DFT results

[ωB97X-D3(BJ)] reaction intermediate of Zr(CH₃)₂Cl₂ + Al(CH₃)₃ → Zr(CH₃)₃Cl + Al(CH₃)₂Cl (ligand exchange, gas phase), singlet, with both the old and the new bonds: r(Al–Cl) for the bond made in the reaction = 2.28 Å, MBO(Al–Cl) for the bond formed during the reaction = 0.65